DFT results

Within r2SCAN+rVV10, HfCl4 adsorbed on a full inhibitor layer of 3-hexyne (bound by hexyne → C6H9* + ½ H2; 3.0 per nm²), less one molecule per cell, on bare Pt(111) (1.67 nm² cell) is found to have a shortest distance from the molecule's Cl to the surface's Pt of 2.45 Å, a shortest distance from the molecule's Hf to the surface's Pt of 2.67 Å, a height of the precursor's Hf above the undisturbed layer's top heavy atom of -1.6 Å and a net Bader charge of the adsorbed molecule of -0.08 e.